According to DFT (r2SCAN), As substituting for Si (next to 4 Si and 8 Ti) in Ti4AlSi3 (I4/mmm) (16.7% As) has an a-axis length of 5.532 angstrom, a unit-cell edge length c of 7.752 angstrom, a doped-site bond distance d_avg, averaged over the 12 nearest neighbours of 2.775 angstrom and a relative change in volume per atom of 1.475 %.
At the DFT-PBEsol level, Al replacing Zn in LN-type zinc metatitanate (1 out of 8) shows an a-axis length of 5.056 angstrom, a unit-cell edge length c of 13.73 angstrom, a doped-site bond distance d_avg, averaged over the 6 nearest neighbours of 1.930 angstrom and a relative change in volume per atom of -0.854 %.
According to PBE+D3(BJ), I replacing Se in ZrSSe (P3m1, no. 156) (1 out of 9) has an a-axis length of 3.685 angstrom, a unit-cell edge length c of 5.979 angstrom, a doped-site bond distance d_avg, averaged over the 3 nearest neighbours of 2.965 angstrom and a relative change in volume per atom of 1.506 %.
According to DFT-PBEsol, PbBaTi2O6 (P4/mmm) has an a-axis length of 3.947 angstrom, a unit-cell edge length c of 7.881 angstrom, a calculated density of 7.253 g/cm^3, a mean NN distance of 2.129 angstrom and a Pb–neighbour distance averaged over the 12 closest atoms of 2.779 angstrom.